[r²SCAN] GeSc₂Te₄, Sb at the Ge position (SbGe) in a sheet, 1 of 4 replaced (remark: doubtful): net spin moment of the cell = 0.991 μB
[GGA-PBE] Mg₂Ag₃In₃ (P6̄m2), neutral Mg vacancy (VMg) (site 1 of 2), 24-atom host supercell, chemical potentials taken from the elemental phases: formation energy = 0.1 eV